Relaxed structures from a DFT study of these cases:
- atomic F on the Si-terminated IrSi(011) surface; axes b < a < c, 1.3 F atoms/nm²
- subsurface interstitial F under the Si-terminated IrSi(011) surface; axes b < a < c, 1.3 F atoms/nm²
- inward diffusion of F at the Si-terminated IrSi(011) surface; axes b < a < c, 1.3 F atoms/nm²
- outward diffusion of F at the Si-terminated IrSi(011) surface; axes b < a < c, 1.3 F atoms/nm²
- the transition state for diffusion of F into the Si-terminated IrSi(011) surface; axes b < a < c, 1.3 F atoms/nm²

They can include metastable forms, forms that only their symmetry keeps from distorting, and reference structures, such as a clean host or a free molecule. Many lattices were held, and may come from another functional. Learned potentials proposed many of the starting structures, and made any amorphous part.

A slab (1 F, 32 Ir and 32 Si atoms), relaxed in rev-vdW-DF2 with the first 20 atoms held:
65
Lattice="9.0045 0 0 -2.1388 8.7468 0 0 0 24.1" pbc="T T F"
Si 1.628 0.965 5.5
Si 7.384 2.563 5.5
Si 5.061 5.339 5.5
Si 1.812 6.936 5.5
Ir 3.87 0.513 6.288
Ir 8.356 0.492 6.288
Ir 2.784 4.865 6.288
Ir 7.303 4.887 6.288
Ir 0.675 2.987 6.55
Ir 5.194 3.008 6.55
Ir -0.377 7.381 6.55
Ir 4.108 7.36 6.55
Si 6.166 0.937 7.338
Si 2.918 2.535 7.338
Si 0.594 5.311 7.338
Si 6.351 6.908 7.338
Si 2.835 0.018 8.418
Si 8.591 1.615 8.418
Si 6.268 4.391 8.418
Si 3.02 5.989 8.418
Ir 4.016 3.931 9.211
Ir 2.877 8.295 9.213
Ir -0.56 3.916 9.283
Ir 0.817 6.35 9.341
Ir -1.541 8.27 9.263
Ir 1.861 2.127 9.406
Ir 5.311 6.417 9.441
Ir 6.391 1.998 9.489
Si 7.528 5.952 10.326
Si 5.266 8.712 10.35
Si 4.103 1.662 10.377
Si 1.852 4.396 10.388
Si 1.097 0.853 11.233
Si 7.685 3.252 11.426
Si 4.482 4.754 11.42
Si 2.292 7.975 11.407
F 1.087 6.777 11.799
Ir 4.306 7.111 12.241
Ir 5.554 2.71 12.412
Ir 0.81 2.886 12.392
Ir -0.881 7.676 12.396
Ir 7.966 0.75 12.547
Ir 6.745 5.316 12.498
Ir 3.292 0.927 12.589
Ir 2.415 5.064 12.666
Si 5.637 0.44 13.343
Si 3.342 3.151 13.45
Si -0.109 4.839 13.504
Si 6.24 7.422 13.703
Si 3.45 6.496 14.493
Si 0.121 8.179 14.505
Si -0.018 2.159 14.553
Si 5.832 3.862 14.586
Ir 6.71 1.663 15.191
Ir 1.127 6.051 15.234
Ir 2.291 1.746 15.256
Ir 2.423 8.553 15.322
Ir 3.573 4.259 15.514
Ir 5.677 6.101 15.546
Ir -0.979 4.202 15.6
Ir -2.059 8.658 15.614
Si 4.543 2.148 16.047
Si 1.294 3.743 16.073
Si -1.025 6.572 16.134
Si 4.625 8.159 16.147

A slab (1 F, 32 Ir and 32 Si atoms), relaxed in rev-vdW-DF2 with the first 20 atoms held:
65
Lattice="9.0045 0 0 -2.1388 8.7468 0 0 0 24.1" pbc="T T F"
Si 1.628 0.965 5.5
Si 7.384 2.563 5.5
Si 5.061 5.339 5.5
Si 1.812 6.936 5.5
Ir 3.87 0.513 6.288
Ir 8.356 0.492 6.288
Ir 2.784 4.865 6.288
Ir 7.303 4.887 6.288
Ir 0.675 2.987 6.55
Ir 5.194 3.008 6.55
Ir -0.377 7.381 6.55
Ir 4.108 7.36 6.55
Si 6.166 0.937 7.338
Si 2.918 2.535 7.338
Si 0.594 5.311 7.338
Si 6.351 6.908 7.338
Si 2.835 0.018 8.418
Si 8.591 1.615 8.418
Si 6.268 4.391 8.418
Si 3.02 5.989 8.418
Ir 3.993 3.917 9.181
Ir 2.948 8.323 9.156
Ir -0.509 3.95 9.287
Ir -1.569 8.278 9.253
Ir 1.874 2.103 9.415
Ir 5.312 6.385 9.421
Ir 0.823 6.464 9.429
Ir 6.406 2.051 9.473
Si 1.83 4.4 10.337
Si 7.519 5.945 10.335
Si 5.217 8.69 10.31
Si 4.127 1.582 10.359
Si 0.985 0.854 11.218
Si 2.036 7.699 11.24
Si 7.679 3.26 11.439
Si 4.429 4.641 11.407
Ir 4.197 7.093 12.129
Ir -0.975 7.617 12.286
Ir 5.526 2.571 12.358
F 0.451 6.006 12.421
Ir 7.903 0.688 12.505
Ir 3.21 0.76 12.486
Ir 0.78 2.833 12.503
Ir 6.561 5.257 12.468
Ir 2.442 4.952 12.584
Si 5.516 0.301 13.236
Si 3.306 2.99 13.363
Si -0.28 4.754 13.523
Si 6.138 7.358 13.642
Si 3.333 6.415 14.416
Si 5.74 3.778 14.534
Si -0.023 8.065 14.472
Si -0.152 2.048 14.574
Ir 6.571 1.555 15.111
Ir 2.185 1.648 15.173
Ir 2.289 8.445 15.233
Ir 1.002 5.941 15.305
Ir 3.467 4.167 15.406
Ir 5.554 6.013 15.478
Ir 7.901 4.086 15.62
Ir 6.817 8.557 15.585
Si 4.421 2.048 15.976
Si 1.202 3.638 16.024
Si -1.154 6.472 16.122
Si 4.482 8.06 16.086
